Computed values

Task: estimate the LAK ΔSCF on r2SCAN geometries result for an In atom (neighbours O at 2.01, 2.06, 2.11 and 2.17 Å; nearest metal In at 3.39 Å) in low-density amorphous structure of InGaZnO4 at 5.24 grams per cubic centimetre (defect-free, quenched sample 2) (remark: not checked against measurements; a learned potential made the glass).
Answer: EB(In 3d) − ⟨EB(In 3d, defect-free film)⟩ 0.11 eV